{"compound": "clean (2 × 1) Si(001) surface", "system": "band of the wag of SiH2 bonded to C and Ge (mixed with the rock of CH3 bonded to Si; one mode per cell) at the reacting site after the step SiH3CH3(g) → SiH2CH3* + H* (at neighbouring atoms of two dimers in one row (bare Si and bare Ge)), 2.4 nm² surface cell", "method": "GGA-PBEsol", "remark": "the product may have lower forms", "harmonic vibrational wavenumber ν̃ [cm^-1]": 636}
{"compound": "C–Hf pair (neutral atoms, isolated)", "system": "lowest electronic state found, relative to the separated-atom limit", "method": "scalar-relativistic MP2", "remark": "not checked against measurements; lacks spin-orbit coupling, which matters here", "interaction potential at an internuclear distance of 1.5 Å [eV]": -2.688, "interaction potential at an internuclear distance of 1.6 Å [eV]": -4.153}
{"compound": "a-Al2O3 (7.2 OH/nm²)", "system": "reaction [C4H10O3P]* + Mo(PhEt)2 → [C4H10O3P]Mo(PhEt)* + PhEt (Mo(PhEt)2 = bis(ethylbenzene)molybdenum) at a full inhibitor layer of butylphosphonic acid (bound by BuPO3H2 + OH* → PC4H10O3* + H2O; 5.4 per nm²), surface cell area 1.11 nm²", "method": "rev-vdW-DF2//r2SCAN+rVV10", "remark": "not checked against measurements; crowded by its periodic images; from a constrained structure, not a true saddle; one patch of a glass that a learned potential made; the constraint may raise the top; the reference layer relaxed to a lower form; the slab has a lower form", "barrier height measured from the adsorbed state [eV]": 4.12}
{"compound": "hydroxylated α-cristobalite SiO2(101) with 4.9 single silanols per nm²", "system": "reaction O-Hf(C5H5)(NMe2)2* + iPrOH → O-Hf(C5H5)(NMe2)(OiPr)* + HNMe2 (co-reactant's ligand exchange; following O-H* + HfCp(NMe2)3 → O-Hf(C5H5)(NMe2)2* + HNMe2; the grafted Hf is bonded to one O of the surface), 1.63 nm² supercell", "method": "RPBE//r2SCAN+rVV10", "remark": "r2SCAN+rVV10 missed its lab check on barriers; a higher saddle may lie on the way; a lower path may exist; other bonds change too", "E_a,rev (from adsorbed products) [eV]": 1.01}